Task: estimate the PBE0-D3(BJ)//ωB97X-D3(BJ) result for the reaction Sb(CF3)(g) → Sb(g) + CF3(g) (remark: not checked against measurements).
Answer: bond strength (BDE, 0 K) 1.99 eV

Task: estimate the PBE0-D3(BJ)//ωB97X-D3(BJ) result for the gas-phase dissociation GeH3(OiPr) → GeH3 + OiPr (remark: not checked against measurements).
Answer: bond strength (BDE, 0 K) 3.56 eV

Q: What does PBE0-D3(BJ)//ωB97X-D3(BJ) give for the gas-phase dissociation RhCp(CO) → Rh(CO) + Cp (remark: not checked against measurements; a ground state's spin is unsure)?
A: The bond strength (BDE, 0 K) is 2.91 eV.

Q: What does ωB97M-V//ωB97X-D3(BJ) give for the gas-phase dissociation RhCp(CO)(PF3) → RhCp(CO) + PF3 (remark: not checked against measurements; a ground state's spin is unsure)?
A: The bond strength (BDE, 0 K) is 2.27 eV.

Q: What does B2GP-PLYP-D3(BJ)//ωB97X-D3(BJ) give for the gas-phase dissociation ZnEt(vinyl) → Zn(vinyl) + C2H5 (remark: not checked against measurements)?
A: The bond strength (BDE, 0 K) is 2.85 eV.

Q: What does PBE0-D3(BJ)//ωB97X-D3(BJ) give for the gas-phase dissociation BCl2(OH) → BCl2 + OH (remark: not checked against measurements)?
A: The bond strength (BDE, 0 K) is 6.13 eV.

Q: What does B2GP-PLYP-D3(BJ)//ωB97X-D3(BJ) give for the reaction SnOI2(g) → SnI2(g) + O(g) (remark: not checked against measurements)?
A: The bond strength (BDE, 0 K) is 2.55 eV.

Q: What does B2GP-PLYP-D3(BJ)//ωB97X-D3(BJ) give for the gas-phase dissociation RuEt → Ru + C2H5 (remark: not checked against measurements; a species has a lower, rearranged form; an atom's spin-orbit lowering may be too small)?
A: The bond strength (BDE, 0 K) is 2.09 eV.

Q: What does B2GP-PLYP-D3(BJ)//ωB97X-D3(BJ) give for the reaction HfF4(NH3)(g) → HfF3(NH3)(g) + F(g) (remark: not checked against measurements)?
A: The bond strength (BDE, 0 K) is 7.05 eV.

Task: estimate the B2GP-PLYP-D3(BJ)//ωB97X-D3(BJ) result for the gas-phase dissociation AlMe(SH) → Al(SH) + CH3 (remark: not checked against measurements).
Answer: bond strength (BDE, 0 K) 1.69 eV

Task: estimate the B2GP-PLYP-D3(BJ)//ωB97X-D3(BJ) result for the gas-phase dissociation Co(SiH3)(CO)3 → Co(SiH3)(CO)2 + CO (remark: not checked against measurements; the double hybrid and the other functionals disagree; a ground state's spin is unsure).
Answer: bond strength (BDE, 0 K) 3.43 eV

Q: What does ωB97M-V//ωB97X-D3(BJ) give for the gas-phase dissociation NiH(acac) → NiH + acac (acac: acetylacetonato) (remark: not checked against measurements)?
A: The bond strength (BDE, 0 K) is 3.45 eV.

Task: estimate the r2SCAN-D4//ωB97X-D3(BJ) result for the gas-phase dissociation SiEt → Si + C2H5 (remark: not checked against measurements).
Answer: bond strength (BDE, 0 K) 2.62 eV

Q: What does r2SCAN-D4//ωB97X-D3(BJ) give for the gas-phase dissociation InH(OMe) → In(OMe) + H (remark: not checked against measurements)?
A: The bond strength (BDE, 0 K) is 1.01 eV.

Q: What does B2GP-PLYP-D3(BJ)//ωB97X-D3(BJ) give for the gas-phase dissociation Te(iPr)F → Te(iPr) + F (remark: not checked against measurements; a structure keeps a stray imaginary mode)?
A: The bond strength (BDE, 0 K) is 3.52 eV.

Task: estimate the r2SCAN-D4//ωB97X-D3(BJ) result for the gas-phase dissociation Cu(thd) → Cu + thd (thd: 2,2,6,6-tetramethyl-3,5-heptanedionato) (remark: not checked against measurements).
Answer: bond strength (BDE, 0 K) 3.50 eV